{"compound": "Be2ZnN2", "space_group": "#166", "method": "r²SCAN", "average volume per atom [Å³ per atom]": 8.9}
{"compound": "AcIn3", "space_group": "Pm-3m", "system": "(111) surface", "method": "GGA-PBEsol", "work function [eV]": 3.39}
{"compound": "CdMg2Te3", "space_group": "#44", "method": "HSE", "theoretical energy gap [eV]": 2.69}
{"compound": "NiLi2GeO4", "space_group": "#91", "method": "r²SCAN", "average volume per atom [Å³ per atom]": 8.7}
{"compound": "AgPt2Ba2", "space_group": "#71", "method": "r²SCAN", "enthalpy of formation [eV atom⁻¹]": -0.69}
{"compound": "Ni3Ca2O8", "space_group": "#12", "system": "temperature: 600, bands: hse06, carriers: holes, doping: 19", "method": "AMSET without the carriers' screening of phonons (r2SCAN's bands fitted to HSE06's, with spin-orbit coupling)", "μ_p at 600 K from AMSET [cm²/(V s)]": 2, "AMSET hole mobility along the second-best axis at 600 K [cm²/(V s)]": 3, "fraction of hole scattering due to polar phonons in the pure crystal at 600 K [%]": 97, "inverse hole lifetime due to polar phonons in the impurity-free crystal at 600 K [per ps]": 221.1, "hole mobility at p = 10¹⁹ cm⁻³ and 600 K (AMSET) [cm²/(V s)]": 2, "AMSET electrical conductivity at 600 K for a hole concentration of 10¹⁹ cm⁻³ [S/cm]": 2}
{"compound": "Mo6OsPt", "space_group": "Pm-3", "method": "r²SCAN", "average volume per atom [Å³ per atom]": 15.4}
{"compound": "Sn3Th3La2B", "space_group": "#193", "method": "r²SCAN", "remark": "the magnetic order is undecided", "net magnetization [μ_B/atom]": 0.00}